Q: What does DFT-PBE give for Ba2NaAgCu2O4 (P-1, no. 2) (remark: doubtful)?
A: The orientationally averaged effective hole mass (harmonic average) is 2.032 m_e.

Q: What does DFT-PBEsol give for the (11-20) surface of CuGaS2 (P3m1) (5.6 Å film)?
A: The mean NN distance is 2.224 Å, the film thickness measured between the outermost atomic centers is 4.338 Å and the smallest interatomic separation is 2.155 Å.